Computed values

With a mean-field microkinetic model on rev-vdW-DF2 (worse than guessing on published processes), we obtain for thermal Ir ALD on Ir(211) (Ir(acac)3 + H2O) (doses: 10 Pa for 2 s then 100 Pa for 10 s, with 5 s purges, acac: acetylacetonate) (remark: this model missed its lab check; every site acts as a step edge in the model; the model has no sink for the precursor's carbon, so any that stays limits growth; no growth of Ir, with solid C favoured; that may be false, as this functional puts deposition too far uphill) a net Ir growth per cycle (100 °C) of 0.0081 atoms/nm².